Computed values

PBEsol+DMFT gives tetragonal Pd4Ni in I4/mmm (-1% uniaxial strain along [110]) a largest long-lived d-shell local moment in the paramagnetic state of 0.663 μ_B, a maximum equal-time d-shell moment of 1.071 μ_B and a quasiparticle mass enhancement of 1.632. PBEsol+DMFT gives tetragonal Ti4WCu3 in P4/mmm a largest long-lived d-shell local moment in the paramagnetic state of 0.586 μ_B, a maximum equal-time d-shell moment of 1.740 μ_B and a quasiparticle mass enhancement of 1.412. PBEsol+DMFT gives monoclinic Nb2S5 in C2/m a largest long-lived d-shell local moment in the paramagnetic state of 0.000 μ_B and a maximum equal-time d-shell moment of 1.657 μ_B. PBEsol+DMFT gives tetragonal RhPt in P4/mmm a largest long-lived d-shell local moment in the paramagnetic state of 0.205 μ_B, a maximum equal-time d-shell moment of 1.309 μ_B and a quasiparticle mass enhancement of 1.163. PBEsol+DMFT predicts that Cu3Au-type Ni3In (+2% uniaxial strain along [110], other dimensions held) has a largest long-lived d-shell local moment in the paramagnetic state of 0.217 μ_B, a maximum equal-time d-shell moment of 1.006 μ_B and a quasiparticle mass enhancement of 1.949. PBEsol+DMFT gives CrAu4 in I4/m (remark: not the ground state) a largest long-lived d-shell local moment in the paramagnetic state of 4.414 μ_B and a maximum equal-time d-shell moment of 4.487 μ_B. PBEsol+DMFT gives rhombohedral IrRh in R-3m a largest long-lived d-shell local moment in the paramagnetic state of 0.107 μ_B, a maximum equal-time d-shell moment of 1.287 μ_B and a quasiparticle mass enhancement of 1.101. PBEsol+DMFT predicts that orthorhombic Ta4WMoRu2 in Amm2 has a largest long-lived d-shell local moment in the paramagnetic state of 0.059 μ_B, a maximum equal-time d-shell moment of 1.684 μ_B and a quasiparticle mass enhancement of 1.055. PBEsol+DMFT predicts that Ti5CN4 in P-6m2 has a largest long-lived d-shell local moment in the paramagnetic state of 0.221 μ_B, a maximum equal-time d-shell moment of 1.475 μ_B and a quasiparticle mass enhancement of 1.255. PBEsol+DMFT predicts that hexagonal Ta4V3 in P6/mmm has a largest long-lived d-shell local moment in the paramagnetic state of 0.189 μ_B, a maximum equal-time d-shell moment of 1.861 μ_B and a quasiparticle mass enhancement of 1.131. PBEsol+DMFT predicts that cubic Sc2RhZn in Fm-3m has a largest long-lived d-shell local moment in the paramagnetic state of 0.050 μ_B, a maximum equal-time d-shell moment of 1.178 μ_B and a quasiparticle mass enhancement of 1.020. PBEsol+DMFT predicts that cubic Mn3Rh in Pm-3m (+0.75% biaxial strain in the (001) plane) has a largest long-lived d-shell local moment in the paramagnetic state of 1.532 μ_B, a maximum equal-time d-shell moment of 2.541 μ_B and a quasiparticle mass enhancement of 3.224. PBEsol+DMFT gives tetragonal Zr2MoAu in P4/mmm a largest long-lived d-shell local moment in the paramagnetic state of 0.103 μ_B, a maximum equal-time d-shell moment of 1.704 μ_B and a quasiparticle mass enhancement of 1.040. PBEsol+DMFT gives tetragonal CoAg3Zn4 in P4/mmm a largest long-lived d-shell local moment in the paramagnetic state of 0.200 μ_B, a maximum equal-time d-shell moment of 1.342 μ_B and a quasiparticle mass enhancement of 1.251. PBEsol+DMFT gives V3Nb3Pt2 in R32 a largest long-lived d-shell local moment in the paramagnetic state of 0.494 μ_B, a maximum equal-time d-shell moment of 1.946 μ_B and a quasiparticle mass enhancement of 1.339. PBEsol+DMFT predicts that tetragonal YFe2P2 in I4/mmm has a largest long-lived d-shell local moment in the paramagnetic state of 0.115 μ_B, a maximum equal-time d-shell moment of 1.650 μ_B and a quasiparticle mass enhancement of 1.232. PBEsol+DMFT predicts that cubic LiRhO2 has a largest long-lived d-shell local moment in the paramagnetic state of 0.000 μ_B and a maximum equal-time d-shell moment of 0.978 μ_B. PBEsol+DMFT predicts that tetragonal RuPtNiAl3 in P4mm has a largest long-lived d-shell local moment in the paramagnetic state of 0.033 μ_B, a maximum equal-time d-shell moment of 1.346 μ_B and a quasiparticle mass enhancement of 1.091. PBEsol+DMFT gives rhombohedral Fe5W3 in R32 a largest long-lived d-shell local moment in the paramagnetic state of 0.912 μ_B, a maximum equal-time d-shell moment of 2.002 μ_B and a quasiparticle mass enhancement of 1.985. PBEsol+DMFT gives hexagonal LuTiAl6 in P-6m2 a largest long-lived d-shell local moment in the paramagnetic state of 0.268 μ_B, a maximum equal-time d-shell moment of 1.683 μ_B and a quasiparticle mass enhancement of 1.135. PBEsol+DMFT gives rhombohedral Ge2MnSe4 in R-3m (at 3 GPa) a largest long-lived d-shell local moment in the paramagnetic state of 3.835 μ_B and a maximum equal-time d-shell moment of 3.968 μ_B. PBEsol+DMFT predicts that tetragonal CoNi5 in P4/mmm has a largest long-lived d-shell local moment in the paramagnetic state of 1.169 μ_B, a maximum equal-time d-shell moment of 1.731 μ_B and a quasiparticle mass enhancement of 2.404. PBEsol+DMFT gives rhombohedral ScFeO3 in R-3c a largest long-lived d-shell local moment in the paramagnetic state of 4.650 μ_B and a maximum equal-time d-shell moment of 4.682 μ_B. PBEsol+DMFT predicts that orthorhombic MnPd2PtO6 in Cmmm (+1.5% biaxial strain in the (001) plane, other dimensions held) has a largest long-lived d-shell local moment in the paramagnetic state of 4.799 μ_B and a maximum equal-time d-shell moment of 4.820 μ_B. PBEsol+DMFT predicts that cubic TiCoAgCu in F-43m has a largest long-lived d-shell local moment in the paramagnetic state of 0.729 μ_B, a maximum equal-time d-shell moment of 1.654 μ_B and a quasiparticle mass enhancement of 1.895. PBEsol+DMFT predicts that tetragonal Co4Pt5 in I4/mmm has a largest long-lived d-shell local moment in the paramagnetic state of 1.234 μ_B, a maximum equal-time d-shell moment of 1.786 μ_B and a quasiparticle mass enhancement of 2.510. PBEsol+DMFT gives β-W-type Nb3In (at 12 GPa) a largest long-lived d-shell local moment in the paramagnetic state of 0.173 μ_B, a maximum equal-time d-shell moment of 1.743 μ_B and a quasiparticle mass enhancement of 1.137. PBEsol+DMFT gives Ti2Ni2InSb in I-42d a largest long-lived d-shell local moment in the paramagnetic state of 0.013 μ_B and a maximum equal-time d-shell moment of 1.639 μ_B. PBEsol+DMFT predicts that cubic trimanganese silicide (Mn3Si) in Pm-3n has a largest long-lived d-shell local moment in the paramagnetic state of 0.735 μ_B, a maximum equal-time d-shell moment of 2.072 μ_B and a quasiparticle mass enhancement of 1.848. PBEsol+DMFT gives tetragonal SrCo2Ge2 in I4/mmm a largest long-lived d-shell local moment in the paramagnetic state of 0.143 μ_B, a maximum equal-time d-shell moment of 1.400 μ_B and a quasiparticle mass enhancement of 1.290. PBEsol+DMFT predicts that cubic Mn3Pt in Pm-3m (+3% biaxial strain in the (110) plane, other dimensions held) has a largest long-lived d-shell local moment in the paramagnetic state of 2.556 μ_B and a maximum equal-time d-shell moment of 3.049 μ_B. PBEsol+DMFT predicts that A15 V3Ge has a largest long-lived d-shell local moment in the paramagnetic state of 0.317 μ_B, a maximum equal-time d-shell moment of 1.889 μ_B and a quasiparticle mass enhancement of 1.328.